compound	symmetry	system	experiment	functional	remark	calculated band gap [eV]
CaSbSe$_{2}$F	P4/nmm	-	-	r2SCAN+D3(BJ)	-	0.00
GaBP$_{2}$ (11$\bar{2}$0) surface	P3m1	d$_{slab}$ = 8.7 Å	-	hybrid DFT (HSE06)	-	1.54
IrPS$_{3}$Se	C2/m	nanosheet, 2L	-	HSE06+D3	-	2.54
Al$_{2}$PSb (11$\bar{2}$0) surface	R3m	d$_{slab}$ = 4.1 Å	-	DFT (PBEsol)	-	1.71
Mo$_{2}$Ti$_{3}$	-	(0001)-oriented film, ~9 Å slab cut parallel to {111} of the cubic parent structure, with Nb occupying the outermost Ti sites	-	hybrid DFT (HSE06)	-	0.00
W3Mo3Al2	R32	-	-	hybrid DFT (HSE06)	-	0.00
Li$_{2}$SeI$_{6}$	R$\bar{3}$	nanosheet, 1L nanosheet	-	HSE06+D3	-	2.65
SnTaNbO6	Cm	(010) surface, 5.8 Å film	-	HSEsol	-	3.91
Mo$_{8}$WTa$_{2}$ (001) surface	C2/m	d$_{slab}$ = 13.6 Å	-	DFT (PBEsol)	-	0.00
RbFr$_{4}$Br$_{5}$ (010) surface	Immm	d$_{slab}$ = 14.5 Å	-	hybrid DFT (HSE06)	-	4.95
TiHfGe$_{4}$ (110) surface	C2/m	d$_{slab}$ = 11.8 Å	-	SOGGA	-	0.00
Ga$_{3}$In	I4/mmm	-	-	HISS	-	0.00
Bi$_{4}$Cd$_{3}$MgNa$_{2}$Rb$_{2}$	Fmm2	-	-	hybrid DFT (HSE06)	doubtful: the gap is so narrow that the bands may be crossed or inverted	0.13
NaCsPH (11$\bar{2}$0) surface	P3m1	d$_{slab}$ = 10.2 Å	-	rMS-RPBEl	-	1.27
ZnLiNaO$_{2}$ (100) surface	C2/m	d$_{slab}$ = 10.5 Å	-	hybrid DFT (HSE06)	-	3.39
Al$_{3}$Ru$_{2}$Mg	P4/mmm	-	-	HISS	-	0.00
La2CuO4	Cmce	-	-	hybrid DFT (HSE06)	-	0.00
CoBaSi$_{2}$ (100) surface	Pmmn	d$_{slab}$ = 9.7 Å	-	vdW-DF3-opt1	-	0.00
Ir4BiSb3Se4	R3	-	-	hybrid DFT (HSE06)	-	1.60
RhKCs$_{2}$F$_{6}$ (110) surface	Fm$\bar{3}$m	d$_{slab}$ = 12.7 Å	-	DFT (PBEsol)	-	1.73
Au$_{3}$GeSb (010) surface	P$\bar{1}$	d$_{slab}$ = 12.4 Å	-	HSEsol	-	0.00
AgBGeO$_{4}$	I$\bar{4}$	-	-	hybrid DFT (HSE06)	-	3.69
Au2AgPd7Sn2	Cm	-	-	hybrid DFT (HSE06)	-	0.00
Pt$_{4}$HfS$_{4}$Se$_{6}$	Cm	nanosheet, 1L nanosheet	-	rVV10	-	0.47
TaNi2Al	Fm-3m	-	band gap 0 eV (Heusler, a metal, no gap)	HSEsol+SOC	-	0.00
Sr$_{6}$Sb$_{3}$O$_{2}$ (101) surface	I4/mmm	d$_{slab}$ = 14.6 Å	-	HISS	-	0.00
HfPt2Au	P4/mmm	(110) surface, 9.7 Å film	-	DFT (LDA)	-	0.00
HgS (100) surface	Pmn2$_{1}$	d$_{slab}$ = 3.8 Å	bulk HgS (trigonal): band gap 2.0 eV (approximate value)	HSEsol	-	1.87
AlCu$_{4}$Sc$_{5}$	-	(101)-oriented film, ~13 Å slab cut parallel to {510} of the cubic parent structure, with Pd occupying the outermost Cu sites	-	DFT (PBEsol)	-	0.00
ZrS$_{2}$	Cmc2$_{1}$	-	ZrS2 (P-3m1): band gap 1.82 eV	rVV10	-	0.92
ZnAgHf	-	(10$\bar{1}$0)-oriented film, about 13 Å thick, orientation given in the ordered crystal's axes, with cadmium in place of the outermost silver	-	hybrid DFT (HSE06)	-	0.00
NaPSe$_{3}$ (100) surface	P$\bar{1}$	d$_{slab}$ = 5.9 Å	-	DFT (r2SCAN)	-	1.69